fcc Rh(100) with a single O adatom per supercell, surface cell area 116 Å²
functional: LAK + Boltzmann transport
remark: the same calculation in r2SCAN missed its lab check
1 - p (0 for a specular surface): 0.603
resistivity increase due to surface scattering times film thickness, per surface, for thick films: 3.98 μΩ cm nm
defect cross-section for diffuse scattering: 18.9 Å²
added resistivity × thickness versus the clean surface, scaled to one defect per nm²: 1.25 μΩ cm nm

Ru(11-20) surface of hcp Ru with one chemisorbed S atom per cell, surface cell area 80 Å²
functional: LAK + Boltzmann transport
remark: the same calculation in r2SCAN missed its lab check
1 - p (0 for a specular surface): 0.755
direction-averaged (ρ − ρ_bulk)·d per surface of a thick film: 5.79 μΩ cm nm
(ρ − ρ_bulk)·d per surface of a thick film, current parallel to [0001]: 2.97 μΩ cm nm
(ρ − ρ_bulk)·d per surface of a thick film, current parallel to [1-100]: 8.61 μΩ cm nm
defect cross-section for diffuse scattering: 8.7 Å²
added resistivity × thickness versus the clean surface, scaled to one defect per nm²: 0.67 μΩ cm nm

C40 VSi2(10-10)-Si surface, clean and flat, cut with its top layer 0.64 Å above the next (Si) layer, termination variant 1, primitive surface cell
functional: r2SCAN + Boltzmann transport
remark: this method missed its lab check on pure metals
1 - p (0 for a specular surface): 0.327
direction-averaged (ρ − ρ_bulk)·d per surface of a thick film: 9.37 μΩ cm nm
(ρ − ρ_bulk)·d per surface of a thick film, current parallel to [1-210]: 10.58 μΩ cm nm
(ρ − ρ_bulk)·d per surface of a thick film, current parallel to [0001]: 8.16 μΩ cm nm
diffuse fraction (1 − p) for the unrelaxed atomic positions, 0 for mirror-like reflection: 0.294
excess resistivity × film thickness per surface, thick-film limit, assuming completely diffuse surface scattering: 28.61 μΩ cm nm

C/Mo(110) (bcc) with one C adatom per cell, surface cell area 112 Å²
functional: r2SCAN + Boltzmann transport
remark: this method missed its lab check
1 - p (0 for a specular surface): 0.388
direction-averaged (ρ − ρ_bulk)·d per surface of a thick film: 4.09 μΩ cm nm
(ρ − ρ_bulk)·d per surface of a thick film, current parallel to [001]: 5.07 μΩ cm nm
(ρ − ρ_bulk)·d per surface of a thick film, current parallel to [1-10]: 3.11 μΩ cm nm
defect cross-section for diffuse scattering: 31.7 Å²
added resistivity × thickness versus the clean surface, scaled to one defect per nm²: 3.34 μΩ cm nm

annealed fcc Cu(100) surface with 7.8 randomly deposited O atoms per nm², configurational average (2 samples), supercell area A = 102 Å²
functional: LAK + Boltzmann transport
remark: the same calculation in r2SCAN missed its lab check
1 - p (0 for a specular surface): 0.775
resistivity increase due to surface scattering times film thickness, per surface, for thick films: 8.83 μΩ cm nm

fcc Ir(100) roughened by 0.75 monolayer of its own atoms on random lattice sites, mean of 2 samples, 118 Å² surface cell
functional: LAK + Boltzmann transport
remark: the same calculation in r2SCAN missed its lab check
1 - p (0 for a specular surface): 0.813
resistivity increase due to surface scattering times film thickness, per surface, for thick films: 6.10 μΩ cm nm

CsCl-type NiAl(110) roughened by 0.25 monolayer of its own atoms on random lattice sites, mean of 2 samples, 93 Å² surface cell
functional: PBEsol + Boltzmann transport
remark: the same calculation in r2SCAN missed its lab check on pure metals
1 - p (0 for a specular surface): 0.632
direction-averaged (ρ − ρ_bulk)·d per surface of a thick film: 8.70 μΩ cm nm
(ρ − ρ_bulk)·d per surface of a thick film, current parallel to [001]: 6.84 μΩ cm nm
(ρ − ρ_bulk)·d per surface of a thick film, current parallel to [1-10]: 10.57 μΩ cm nm

Si-terminated C54 TiSi2(010) with 8.0 O atoms per nm², deposited at random and annealed, mean of 2 samples, cut with its top layer 0.72 Å above the next (Ti) layer, 163 Å² surface cell, with a the shortest axis and c the longest
functional: PBEsol + Boltzmann transport
remark: the same calculation in r2SCAN missed its lab check on pure metals; the bare face reconstructs in this cell
1 - p (0 for a specular surface): 0.770
direction-averaged (ρ − ρ_bulk)·d per surface of a thick film: 14.93 μΩ cm nm
(ρ − ρ_bulk)·d per surface of a thick film, current parallel to [100]: 14.23 μΩ cm nm
(ρ − ρ_bulk)·d per surface of a thick film, current parallel to [001]: 15.66 μΩ cm nm